formula  space group  system  theory  remark  result
Cmc2<sub>1</sub> SrBi<sub>2</sub>Ta<sub>2</sub>O<sub>9</sub>(100) grown on Fd-3m C(100)  -  -  r2SCAN+rVV10 with HSE06 band edges  -  valence offset (film less substrate) -1.39 eV; conduction offset (film less substrate) -2.95 eV
FeRhIrPd  P4mm  193Ir Mössbauer spectrum  r2SCAN meta-GGA  -  quadrupole splitting (Ir) 0.36 mm/s; field gradient Vzz (Ir) 2.30 ×10²¹ V/m²; field gradient's asymmetry (Ir) 0.00
CaCoSi<sub>4</sub>O<sub>10</sub>  Ccce  at 300 K  r2SCAN+U  -  lattice thermal conductivity 1.8 W/(m K); isotopically pure lattice thermal conductivity 1.8 W/(m K); lattice thermal conductivity in 100 nm grains 1.8 W/(m K); lattice thermal diffusivity 0.88 mm²/s; heat capacity weighted anharmonic linewidth percent of frequency 3.8
Zr<sub>3</sub>Co<sub>8</sub>Al  R3m  -  r2SCAN with spin–orbit coupling  -  orbital moments (spins along c, Al) -0.003 μB; orbital moments (spins along a, Al) -0.004 μB
MnCuAu<sub>2</sub>  Fm-3m  Mössbauer hyperfine parameters of 197Au  r2SCAN meta-GGA  -  quadrupole splitting (Au) -0.03 mm/s; field gradient Vzz (Au) -0.30 ×10²¹ V/m²; field gradient's asymmetry (Au) 0.00
La<sub>2</sub>Si<sub>2</sub>O<sub>7</sub>  P2<sub>1</sub>/c  free carriers (electrons)  HSE06 with spin–orbit coupling  -  highest power factor over relaxation time (300 K) 4.1 ×10¹⁰ W/(m K² s)
WCoRuIr  Pmmm  Mössbauer hyperfine parameters of 193Ir  r2SCAN meta-GGA  -  quadrupole splitting (Ir) -1.31 mm/s; field gradient Vzz (Ir) -7.52 ×10²¹ V/m²; field gradient's asymmetry (Ir) 0.90
Cu<sub>6</sub>AuZn  P-6m2  -  r2SCAN meta-GGA  -  field gradient Vzz (Au) 4.24 ×10²¹ V/m²; field gradient's asymmetry (Au) 0.00; quadrupole coupling size (Au) 56.1 MHz; highest NQR line (Au) 28.1 MHz
Y<sub>2</sub>MnNi<sub>9</sub>  P4/mmm  -  r2SCAN with spin–orbit coupling  -  orbital moments (spins along c, Mn) 0.014 μB; orbital moments (spins along a, Mn) 0.012 μB
CaBi2TiO6  R3  -  r2SCAN meta-GGA  -  rms displacement at 298 K (O, c) 0.104 Å; rms displacement at 298 K (O, perpendicular to c) 0.106 Å
Nb<sub>6</sub>MnRu  I4/mmm  -  r2SCAN with spin–orbit coupling  -  magnetic anisotropy constant 0.029 MJ/m³; magnetic anisotropy energy 0.024 meV per magnetic atom
Cr<sub>2</sub>FeRh<sub>9</sub>  P4/mmm  -  r2SCAN with spin–orbit coupling  -  orbital moments (spins along c, Cr) 0.008 μB; orbital moments (spins along c, Fe) 0.061 μB; orbital moments (spins along a, Cr) 0.004 μB; orbital moments (spins along a, Fe) 0.063 μB
ZnMo<sub>2</sub>O<sub>7</sub>  P2<sub>1</sub>  Co<sub>Zn</sub> defect, in the growth that favours it most  r2SCAN with HSE06 band edges  -  formation energy with Fermi level at valence band top (charge 0) 0.16 eV
CsV<sub>2</sub>Br<sub>8</sub>  P-1  -  HSE06 hybrid DFT  -  theoretical band gap 0.7 eV
CsHgInBr<sub>4</sub>  C2/m  -  r2SCAN+rVV10  -  quadrupole coupling size (Hg) 28.4 MHz; highest NQR line (Hg) 15.9 MHz
Hf2Bi  I4/mmm  -  r2SCAN meta-GGA  -  resistivity times mean free path along worst axis 23.4 ×10⁻¹⁶ Ω m²
Bi2Sn3Se6  R-3m  holes  HSE06 with spin–orbit coupling  -  highest power factor over relaxation time (300 K) 21 ×10¹⁰ W/(m K² s); highest power factor over relaxation time (600 K) 38 ×10¹⁰ W/(m K² s); highest power factor over relaxation time (900 K) 47 ×10¹⁰ W/(m K² s)
CrSi/6H-SiC(0001) Schottky contact  -  -  r2SCAN with HSE06 band edges  this method failed its lab check  electron barrier 0.91 eV; hole barrier 2.00 eV
Hf6FeIn2  P-62m  -  r2SCAN with spin–orbit coupling  -  orbital moments (spins along c, Fe) 0.026 μB
Pt<sub>4</sub>Cu<sub>4</sub>Au<sub>5</sub>  I4/m  -  r2SCAN meta-GGA  -  field gradient Vzz (Pt) 4.68 ×10²¹ V/m²; field gradient's asymmetry (Pt) 0.12
Ba<sub>8</sub>In<sub>2</sub>Bi  C2/m  -  r2SCAN meta-GGA  -  quadrupole coupling size (Bi) 135 MHz; highest NQR line (Bi) 22.5 MHz
TiS<sub>3</sub>  Cmcm  free carriers (electrons)  r2SCAN with spin–orbit coupling  The undoped crystal's own electrons and holes change the coefficient by 10 μV/K or more up to 10¹⁹ per cm³ at 600 K and up to 10²⁰ at 900 K, and the second set's often at heavier doping and lower temperature too. Those values, of which some even have their sign reversed, hang on the gap, and on giving electrons and holes the same relaxation time. r2SCAN usually makes a gap too narrow. HSE06 gives these bands a gap of 1.00 eV  Seebeck coefficient at 900 K (doping 1e+18 per cm³) 8 μV/K
Sc6GaSb2  P-62m  -  r2SCAN meta-GGA  -  Curie temperature 536 K; spin wave stiffness 514 meV Å²; exchange stiffness 5.9 pJ/m
Al<sub>x</sub>Co<sub>1−x</sub>P (x = 0.867)  F-43m  random solid solution  HSE06 hybrid DFT  -  theoretical band gap 0.3 eV